{"compound": "Ba2CPNIBr", "space_group": "Pm", "system": "2 + 2 superlattice", "method": "r2SCAN", "mean distance from Br to its 4 nearest neighbours [Å]": 3.348, "mean distance from I to its 4 nearest neighbours [Å]": 3.560}